Computed values

- clean (0001) surface of ruthenium, reaction Hf(NO3)4 → HfN4O12* (with its ring open) at a full inhibitor layer of bis(dimethylamino)dimethylsilane (bound by SiMe2(NMe2)2 → SiC6H17N2* + ½ H2; 1.9 per nm²), 10 Pa gas pressure, 1.57 nm² cell: transition-state theory on rev-vdW-DF2//r2SCAN+rVV10 (remark: not checked against measurements; the inhibitors move aside, over an unknown barrier; with estimated vibrations) Arrhenius activation energy at 250 °C, relative to the adsorbed state 0.26 eV, decadic logarithm of the rate coefficient in s⁻¹ for reaction out of the adsorbed state at 250 °C 10.6, log10(k_rev/s⁻¹) at 250 °C 1.4, log10 of the reaction probability at 250 °C 0.0
- a-SiO2 with a surface OH coverage of 4.1 per nm², reaction O-H* + HfCp2Me2 → O-Hf(C5H5)2Me* + CH4 (HfCp2Me2 = bis(cyclopentadienyl)dimethylhafnium) at a full inhibitor layer of trimethoxy(propyl)silane (bound by Si(nPr)(OMe)3 + H* → SiC5H13O2* + CH4O; 2.8 per nm²), less one molecule per cell,, 10 Pa gas pressure, 1.45 nm² cell: transition-state theory on rev-vdW-DF2//r2SCAN+rVV10 (remark: not checked against measurements; one patch of a glass that a learned potential made; the slab has a lower form; with estimated vibrations) Arrhenius activation energy at 250 °C, relative to the adsorbed state 0.95 eV, decadic logarithm of the rate coefficient in s⁻¹ for reaction out of the adsorbed state at 250 °C 1.7, log10(k_rev/s⁻¹) at 250 °C -12.2, Ea,des of the gaseous product at 250 °C (Arrhenius) 0.19 eV, 250 °C desorption rate constant of the gaseous product, as log10(k/s⁻¹) 10.7, log10 of the reaction probability at 250 °C -10.3
- hydroxylated monoclinic ZrO2(-111), with 4.5 bridging OH per nm², reaction Ru(tmm)(CO)3 → Ru(tmm)(CO)2* + CO (Ru(tmm)(CO)3 = tricarbonyl(trimethylenemethane)ruthenium) at a full inhibitor layer of aniline (bound by aniline + OH* → C6H6N* + H2O; 2.3 per nm²), less one molecule per cell,, 1.33 nm² cell, gas at 10 Pa: transition-state theory on HSE06-D3(BJ)//r2SCAN+rVV10 (remark: not checked against measurements; an unconfirmed saddle; with estimated vibrations) Arrhenius activation energy at 250 °C, relative to the adsorbed state 1.90 eV, decadic logarithm of the rate coefficient in s⁻¹ for reaction out of the adsorbed state at 250 °C -5.2, log10(k_rev/s⁻¹) at 250 °C 7.5, log10 of the reaction probability at 250 °C -11.9
- amorphous Al2O3 with 7.2 OH per nm², reaction O-[C3H9Si]* + MoCp2H2 → O-MoH(C5H5)2* + [C3H9Si]H (MoCp2H2 = bis(cyclopentadienyl)dihydridomolybdenum) at a full inhibitor layer of (dimethylamino)trimethylsilane (bound by SiMe3(NMe2) + H* → SiC3H9* + C2H7N; 2.7 per nm²), 1.11 nm² cell, gas at 10 Pa: transition-state theory on ωB97M-V//r2SCAN+rVV10 (remark: not checked against measurements; from a constrained structure, not a true saddle; one patch of a glass that a learned potential made; the slab has a lower form; with estimated vibrations) Arrhenius activation energy at 250 °C, relative to the adsorbed state 3.39 eV, decadic logarithm of the rate coefficient in s⁻¹ for reaction out of the adsorbed state at 250 °C -20.4, log10(k_rev/s⁻¹) at 250 °C -3.0, log10 of the reaction probability at 250 °C -31.1